DFT results

Task: estimate the HSE06, on the structure from r²SCAN+U result for FeTaO4 [I41md].
Answer: ε∞ 5.23